Compound; Symmetry; System; Functional; Remark; Result
PrDyO2(OH)2; Pm; -; r²SCAN; 4f levels left out; "energy above hull 13 meV/atom; density 6.40 g/cm³"
CaYCuTe3; P2_1/m, #11; -; HSE06; -; "calculated least direct gap 1.08 eV; calculated band gap with spin-orbit coupling 0.90 eV; calculated least direct gap with spin-orbit coupling 0.91 eV"
Ba2CoPtN; P4/mmm, #123; -; r²SCAN; -; "interband ε2 (3 eV) 11; interband ε2 (5 eV) 4.5"
Sr2Ir4Ga3Sn; P-4m2, #115; -; r²SCAN; -; "absorption of a small sphere in water (400 to 700 nm) 19 μm²/μm³; absorption of a small sphere in water (700 to 1350 nm) 5.4 μm²/μm³"
Na4In3AlSe8; R-3m; -; r²SCAN; -; "field gradient Vzz (In) 1.20 ×10²¹ V/m²; field gradient's asymmetry (In) 0.29; quadrupole coupling size (In) 22.5 MHz; highest NQR line (In) 3.72 MHz; field gradient Vzz (Al) 0.121 ×10²¹ V/m²; field gradient's asymmetry (Al) 0.00"
Y2AgAuSe4; P-6m2, #187; -; r²SCAN+rVV10 shifted to the HSE06 gap; -; "refractive index at long wavelengths 2.40; electronic permittivity 5.76; refractive index at 589 nm 2.57; birefringence at long wavelengths 0.280; birefringence at 589 nm 0.334; onset of direct absorption at 1 per μm 3.28 eV"
TiW4B6; Cmmm, #65; -; r²SCAN; -; volume 9.8 Å³ per atom
LiTlPtO4; Imma, #74; -; r²SCAN; -; "electron density of states mass 0.62 m_e; effective density of conduction states at 300 K 1.2e+19 per cm³; distance to the next conduction band 0.87 eV; hole mass 1.6 m_e; hole density of states mass 1.8 m_e; effective density of valence states at 300 K 6.1e+19 per cm³"
Y6Cu2Au; Immm, #71; -; r²SCAN; -; "colour CIELAB (L*) 80; colour CIELAB (a*) 2; colour CIELAB (b*) 2; colour CIELAB (C*) 3"
Sr2NiRhO6; P21/c; -; r²SCAN+U; -; "log moment slope with log volume 0.23; hydrostatic bulk modulus 147 GPa"
kieserite-type FeSO4·H2O; -; -; r²SCAN+U; -; "largest spin moment within a sphere 3.47 μB; best other order less best altermagnet -2.9 meV per magnetic atom"
Ca2Ni3Ga4; Fmmm, #69; -; r²SCAN; -; "unscreened plasma energy of free electrons 3.62 eV; least unscreened plasma energy over polarisations 3.05 eV; lowest plasmon 13.03 eV; plasmonic quality −ε1/ε2 at 633 nm 0.57; sunlight absorbed by an opaque piece 35 %; daylight through a 10 nm film 28 %"
Ba4Sc3UO12; Im-3m; -; r²SCAN; -; "unscreened plasma energy of free electrons 0.74 eV; lowest plasmon 12.52 eV; sunlight absorbed by an opaque piece 87 %; daylight through a 10 nm film 95 %; mean interband ε2 from 800 to 2500 nm 2.2"
KNa3Au2Sb2; Pm, #6; Mössbauer hyperfine parameters of 121Sb; r²SCAN+rVV10; -; mean isomer shift against InSb 0.87 mm/s
CoNi2Ga3; P4/mmm, #123; -; r²SCAN; -; "magnetisation 0.17 T; spin polarisation at Fermi level -2 %"
AgTeF5; Pnma; -; r²SCAN+rVV10; -; "electrons per atom (filled shells, Ag 4d) 10; band centre from the valence band top (filled shells, Ag 4d) -0.35 eV; electrons per atom (filled shells, Te 5s) 1.6; band centre from the valence band top (filled shells, Te 5s) -8.41 eV; electrons per atom (filled shells, Te 5p) 1.5; band centre from the valence band top (filled shells, Te 5p) -5.44 eV"
ScIr2Ga7; I4/mmm, #139; -; r²SCAN; -; "reflectance (450 nm) 52 %; reflectance (550 nm) 50 %; reflectance (633 nm) 51 %; reflectance (650 nm) 52 %"
TiZn2Ga; P4/mmm, #123; -; r²SCAN; -; "electrons per atom (filled shells, Ga 4p) 3.0; band centre from the Fermi level (filled shells, Ga 4p) -3.37 eV"
langasite-type Ba3Ga3TaSi2O14; -; -; GW (G0W0@r²SCAN); -; calculated band gap 6.45 eV
TiSn4O10; P-1, #2; -; r²SCAN; -; "electron density of states mass 2.2 m_e; effective density of conduction states at 300 K 8.2e+19 per cm³; distance to the next conduction band 0.20 eV; hole mass 1.8 m_e; hole density of states mass 1.6 m_e; effective density of valence states at 300 K 5.3e+19 per cm³"
LaCuGaAl; R3m, #160; -; r²SCAN; -; formation energy -0.48 eV per atom
TiRhZn6; P-6m2, #187; -; r²SCAN; -; "interband ε2 (3 eV) 27; interband ε2 (5 eV) 13"
TlCu2Br3; Cmcm; -; r²SCAN+rVV10 shifted to the HSE06 gap; -; "onset of direct absorption at 1 per μm 3.40 eV; calculated onset above band gap 0.23 eV; onset of direct absorption at 10 per μm 3.73 eV; direct absorption at 589 nm 0.00 per μm; efficiency of an ideal solar cell 0.5 μm thick by direct absorption 1.6 %"
Nb5Ir; Cmmm, #65; -; r²SCAN; -; "unscreened plasma energy of free electrons 5.66 eV; least unscreened plasma energy over polarisations 4.79 eV; lowest plasmon 12.32 eV; plasmonic quality −ε1/ε2 at 633 nm 0.14; sunlight absorbed by an opaque piece 33 %; daylight through a 10 nm film 12 %"